Computed values

silver aluminum selenide (AgAl5Se8) [No. 216] was studied in mBJ, where its hole mass (harmonic mean over directions) equals 0.955 m_e.

ScBiO2Te [I4mm] (-3% biaxial strain in the (110) plane, other dimensions held) was studied in r2SCAN0, where its calculated smallest direct gap equals 3.539 eV.

As measured, FeNi3 (Pm-3m) has a saturation moment per atom of 1.2 μB (Cu3Au type, 0 K, ordered state). Within DFT-r2SCAN, L12 FeNi3 [Pm-3m] is found to have a magnetic moment of 1.32 μB/atom.

α-NaVO2 was studied in DFT-PBEsol (remark: not the ground state), where its lowest optical phonon at the zone centre (negative if imaginary) equals 189.4 cm⁻¹.

A sheet of MoTe2 (+1.2% uniaxial strain along a shortest lattice vector) was studied in DFT-PBEsol, where its mean distance to the nearest neighbour equals 2.698 Å, its height between the outermost atoms equals 3.592 Å, its shortest distance from Mo to its first shell of neighbours equals 2.698 Å, its longest distance from Mo to its first shell of neighbours equals 2.706 Å and its transverse strain in the plane equals -0.258 %.

Within DFT-r2SCAN, B6O [R-3m] (-3% uniaxial strain along [0001]) is found to have a hole mass (harmonic mean over directions) of 0.483 m_e, an energy relative to the unstrained cell of 10.39 meV/atom and a uniaxial stress, positive in tension of -15.07 GPa.

Within rSCAN, TlAl2CAs [No. 99] (remark: doubtful: the gap is so narrow that the bands may be crossed or inverted) is found to have a calculated smallest direct gap of 0.815 eV.

lead aluminum tin oxide (PbAl2SnO6) [No. 121] was studied in MACE-MPA-0 (machine-learned potential), where its lowest optical phonon at the zone centre (negative if imaginary) equals -239.9 cm⁻¹.

rock-salt SnP was studied in BLYP (remark: doubtful: it includes the strain energy of another functional's geometry), where its energy relative to the I4mm structure equals 31.24 meV/atom.

Within PET-MAD-S 1.6 (machine-learned potential), CuPt-type In0.5Al0.5P is found to have a volume of 23.0 Å³/atom.

A sheet of ordered Sn0.5Ge0.5Se0.5Te0.5 (-0.8% uniaxial strain along a shortest lattice vector) was studied in rev-vdW-DF2 (remark: doubtful), where its ionization potential equals 4.08 eV.

Within PET-OMAD-S+D3(BJ) (machine-learned potential), ordered InSe0.5S0.5 [No. 187] is found to have a shear modulus (Hill average) of 18.32 GPa, a Young's modulus (Hill average) of 47.36 GPa, an elastic constant C11 of 73.62 GPa, an elastic constant C12 of 30.69 GPa, an elastic constant C13 of 19.38 GPa and an elastic constant C33 of 60.22 GPa.